crystal, space group, theory, remark, E_form [eV atom⁻¹]
Ca₃NBi, No. 194, r2SCAN+rVV10, -, -1.20
Na₂YKI₅Br, No. 1, DFT-r2SCAN, -, -1.78
MgTaNi₂, No. 123, DFT (LDA), doubtful: it includes the strain energy of another functional's geometry, -0.19
CdCN₂, No. 166, RPA@r2SCAN, -, 0.11
ordered Mg₀.₇₅Hg₀.₂₅S₀.₅Se₀.₅, No. 160, optB86b-vdW, doubtful: it includes the strain energy of another functional's geometry, -1.07
Ba₂Sr₂Pd, No. 123, DFT-r2SCAN, -, -0.27
Eu2Cu2In, Immm, DFT-r2SCAN, -, -0.32
TiNbMoRu, F-43m, BEEF-vdW, -, -0.35
K2AuLiS2, C2/m, DFT-PBEsol, -, -0.91
TeAsCl, No. 186, GAM, doubtful: it includes the strain energy of another functional's geometry, -0.26
CdZnSnSe₄, No. 82, DFT-r2SCAN, -, -0.63
InGaPBi, P2221, PET-OMAD-S (machine-learned potential), -, -0.03
LiAgSe, No. 67, rSCAN, -, -0.75
ordered Cd₀.₅Zn₁.₅AuAg₃, No. 12, r2SCAN+SOC, doubtful: it includes the strain energy of another functional's geometry, -0.07
BaZnAsI, R-3m, PBEsol+D3(BJ), -, -1.23
Hf3Sb, Pm-3m, DFT-PBEsol, -, -0.31